cubic GaAs, Ga(As)-O(As) associate, charge 0, spin 1/2, about C1 symmetry, nucleus: As with 4 Ga at 2.44 to 2.60 Å, 3.8 Å from the atom with the most spin
functional: hybrid DFT (HSE06)
quadrupole coupling eQVzz/h of ⁷⁵As: -16.1 MHz
field-gradient asymmetry η: 0.34
net spin on the atom (in its Voronoi cell): 0.026 electrons
net s spin on the atom (in its PAW sphere): 0.002 electrons
net p spin on the atom (in its PAW sphere): 0.012 electrons